First-principles data

monoclinic K2 O7 Ti3 [P21/m, #11]
functional: r²SCAN
shear modulus: 42 GPa
Young's modulus: 111 GPa

monoclinic KDyP2O7·2H2O [P21/c, #14]
functional: r²SCAN
shear modulus: 20 GPa
Young's modulus: 52 GPa